Simulation summary

Compound  Space group  System  Functional  Result
Mn₂FePt₃Ni₆  P4/mmm  substitutional copper on the nickel site (next to 4 Mn, 4 Ni and 4 Pt), on 1 of 24 sublattice sites  DFT-PBEsol  lattice parameter a 3.700 Å; c 10.65 Å; average distance from the dopant site to its 12 nearest neighbors 2.600 Å; ΔV_atom/V_atom 0.187 %
Pb3Se2Te  P-3m1  neutral Te vacancy, 24-atom cell, from the pure elements  DFT (r2SCAN)  energy of formation 2.43 eV